Calculated properties

Calculations on the reaction P2* → 2 P* on Al/Sc-terminated Al3Sc(111) with RPBE//rev-vdW-DF2 (remark: not checked against measurements) yield a ΔE_rxn (species adsorbed separately) of -0.54 eV.
With rev-vdW-DF2, we obtain for adsorbed OH on the iridium (111) surface already bearing 1.9 methylcyclopentadienyl groups per square nanometer (supercell area of 1.61 nm²) a net Bader charge of the adsorbate of -0.48 e, a ΔΦ (after minus before adsorption) of 0.10 eV and a highest harmonic wavenumber of the adsorbate of 3594 1/cm.
Calculations on a full inhibitor layer of acetylacetone (enol) (bound by Hacac + OH* → C5H7O2* + H2O) on hydroxylated m-ZrO2(-111) with 4.5 bridging OH/nm² (A = 1.33 nm², θ = 3.0 molecules nm⁻²) with HSE06-D3(BJ)//r2SCAN+rVV10 (remark: r2SCAN+rVV10 missed its lab check on layers' densities and losses) yield a mean reaction energy per molecule of -0.97 eV and a reaction energy of putting back the most weakly held molecule of -0.60 eV.
Calculations on the clean α-Al2O3(0001) surface with an adsorbed Re_4 cluster (lowest-energy geometry found, no chemical reaction with the support) with rev-vdW-DF2 (remark: the same calculation in r2SCAN+rVV10 missed its lab check) yield an energy released per atom when isolated adatoms aggregate into the cluster (positive if exothermic) of 3.52 eV, a single-atom removal energy, referenced to an isolated adatom on the surface of 4.97 eV, an energy per atom relative to the bulk metal of 3.26 eV, a cohesive energy per atom of the adsorbed cluster, including its bonding to the surface, vs. free atoms (positive = bound) of 4.82 eV and a dissociation energy into adsorbed 2-atom and 2-atom clusters of 3.98 eV.